DFT results

| Crystal | Case | Method | Remark | Nearest approach of the impinging particle to any fluorine atom [Å] | Nearest approach of the impinging particle to any hydrogen atom [Å] | Nearest approach of the impinging particle to any oxygen atom [Å] | Nearest approach of the impinging particle to any silicon atom [Å] | Energy of the most energetic O recoil in the target [eV] | Energy of the most energetic Si recoil in the target [eV] |
|---|---|---|---|---|---|---|---|---|---|
| F-bearing amorphous SiO2, rearranged | one impact of a neutral 50 eV Ar atom, incident at 30° from the normal, on a line that passes 1.24 Å from O 2.6 Å below the top and 1.90 Å from Si 4.0 Å below the top, slab at 0 K | r²SCAN molecular dynamics | one trajectory, not a mean; a learned potential made the glass | 2.35 | 2.31 | 1.69 | 2.20 | 6.12 | 0.98 |